Q: What does HSE06 give for ruarsite (RuAsS) (space group P21/c)?
A: The calculated band gap is 1.55 eV.
Experimentally, it has an optical gap of 1.2 eV (arsenopyrite type, 298 K, approximate, diffuse reflectance).

Task: estimate the HSE06 result for BaMgBe₂F₈ (space group C2/m).
Answer: calculated band gap 9.24 eV